First-principles data

hexagonal N₆Ta₅ (space group P6₃/mcm, no. 193), Ca(Ta) defect, lowest-energy inequivalent site; r2SCAN meta-GGA; Bader charge on Ca: 1.37 e; μ(Ca): 0 μB; V_rel: 5.1 Å^3; d_min(Ca-N): 2.24 Å
Ca-atom interstitial in amorphous SiCN:H film material with hydrogen concentration of 21 at.%, charge +2 e, most stable site in each amorphous cell, cell-averaged; r2SCAN meta-GGA (remark: the glass is a bond-switching model; the guest binds to a flaw of the glass in some cells); Bader charge of Ca: 1.60 e; net magnetic moment (spin): 0.0 μB
cubic Ir (space group Fm3̄m, no. 225), vacancy-mediated migration of calcium, replacing iridium, with an iridium-site vacancy as its partner; r2SCAN meta-GGA; Bader atomic charge of calcium in the transition-state configuration: 1.25 e; magnetic moment of Ca at the transition state: 0 μB; relaxation volume ΔV_rel at the transition state: 4.6 Å^3; shortest Ca-Ir interatomic distance at the saddle point: 2.69 Å
cubic Al₂Pt (space group Fm3̄m, no. 225), vacancy-mediated migration of calcium, replacing aluminum, with an aluminum-site vacancy as its partner; r2SCAN meta-GGA; Bader atomic charge of calcium in the transition-state configuration: 1.34 e; magnetic moment of Ca at the transition state: 0 μB; relaxation volume ΔV_rel at the transition state: 9.1 Å^3; shortest Ca-Pt interatomic distance at the saddle point: 2.68 Å; shortest Ca-Al interatomic distance at the saddle point: 3.08 Å
cubic CNb (space group Fm3̄m, no. 225), vacancy-mediated migration of calcium, replacing niobium, with a niobium-site vacancy as its partner; r2SCAN meta-GGA; Bader atomic charge of calcium in the transition-state configuration: 1.29 e; magnetic moment of Ca at the transition state: 0 μB; relaxation volume ΔV_rel at the transition state: 11.1 Å^3; shortest Ca-C interatomic distance at the saddle point: 2.32 Å
calcium interstitial in amorphous Zn₂SiO₄, charge +2 e, most stable site in each amorphous cell, cell-averaged; r2SCAN meta-GGA (remark: a learned potential made the glass); Bader charge of Ca: 1.66 e; net magnetic moment (spin): 0.0 μB